Calculated properties

At the HSE12s+SOC level, a (100)-oriented surface of Ca₃Ag₂ (space group P4/mbm) (16.0 Å thin film) shows a vacuum work function of 2.91 eV.
According to optPBE-vdW, a (100)-oriented surface of HfNiSi₃ (space group Cmmm) (7.7 Å thin film) has a vacuum work function of 4.69 eV.
According to r²SCAN, a (110)-oriented surface of ordered PbS₀.₅Se₀.₅ (space group I4₁/amd) (6.4 Å thin film) has a vacuum work function of 4.36 eV.
According to HSE12s, Mg(Ag) in a sheet of Ag₂TcBr₆ (1 of 8 replaced) has a vacuum work function of 6.70 eV.
According to r²SCAN, a (110)-oriented surface of RhPd₈ (space group I4/mmm) (11.6 Å thin film) has a vacuum work function of 5.07 eV.
At the AM05 level, the (110) surface of Sc2PdAg (space group Fm-3m) (7.0 Å film) shows a vacuum work function of 2.96 eV.
According to r2SCAN+D3(BJ)-ATM, a (010)-oriented surface of TiAl (space group Pmma) (5.8 Å thin film) has a vacuum work function of 4.04 eV.
At the GGA-PBEsol level, a (100)-oriented surface of Y₅AuSe₄ (space group I4/m) (9.0 Å thin film) shows a vacuum work function of 2.94 eV.
According to HSE, a (100)-oriented surface of YPt₂Si (space group Pnma) (10.9 Å thin film) has a vacuum work function of 4.77 eV.
At the BEEF-vdW level, the (11-20) surface of CoPtGe4 (space group R-3m) (6.1 Å film) shows a vacuum work function of 4.82 eV.
According to r²SCAN, a (010)-oriented surface of PtPd₅ (space group C2/m) (16.5 Å thin film) has a vacuum work function of 4.90 eV.
At the HSE level, the (110) surface of Y2ScZn (space group P4mm) (4.8 Å film) shows a vacuum work function of 3.04 eV.
At the OFR2 level, a (010) slab of Ni₂GaP (around 8 Å in thickness, indices relative to the ordered structure's axes, outermost P exchanged for As) shows a vacuum work function of 4.70 eV.
According to MS-B86bl, the (110) surface of Sc4TiIr5 (space group P4/mmm) (8.7 Å film) has a vacuum work function of 4.08 eV.
According to HISS, a (100)-oriented surface of Ba₈Ca (space group I4/mmm) (12.8 Å thin film) has a vacuum work function of 2.31 eV.
At the HSE level, a (112̄0)-oriented surface of Hf₂VCN₂ (space group P3m1) (9.4 Å thin film) shows a vacuum work function of 3.19 eV.
According to r²SCAN, a (101̄0)-oriented surface of ScRuIn (space group P6̄2m) (10.9 Å thin film) has a vacuum work function of 4.23 eV.
At the TASK level, the (001) surface of ScNbSi (space group P4/nmm) (14.6 Å film) shows a vacuum work function of 2.01 eV.
At the r²SCAN level, a (101̄0)-oriented surface of Hf₆Sb₂As (space group P6̄2m) (12.9 Å thin film) shows a vacuum work function of 4.01 eV.
According to r²SCAN, a (010)-oriented surface of TaNi₄Ga (space group C2/m) (15.5 Å thin film) has a vacuum work function of 4.65 eV.
At the GGA-PBEsol level, the (0001) surface of Sc4Co2Au (space group R-3m) (21.3 Å film) shows a vacuum work function of 2.75 eV.
According to r2SCAN+SOC, a (112̄0)-oriented surface of HfTi₂C₂ (space group R3̄m) (7.9 Å thin film) has a vacuum work function of 3.25 eV.
At the GGA-PBEsol level, a (001)-oriented surface of DyPtGa (space group Pnma) (3.8 Å thin film) shows a vacuum work function of 2.75 eV.
At the r²SCAN level, the (100) surface of SrIrBN (space group P4/nmm) (5.6 Å film) shows a vacuum work function of 3.55 eV.